DFT results

Compound & Space group & Case & Functional & Surface energy per unit area [J m-2] \\
\hline
lithium terbium phosphide Li$_3$TbP$_2$ & P-3m1 & (01-13) face & r2SCAN meta-GGA & 0.85 \\
Hg2GeSiAs4 & I-4 & (103) surface & DFT (PBEsol) & 0.54 \\
chalcopyrite MgSnSb$_2$ (100) & - & - & r2SCAN+rVV10 & 0.61 \\
orthorhombic CaTiO3 & Pnma & (121) surface & r2SCAN meta-GGA & 1.17 \\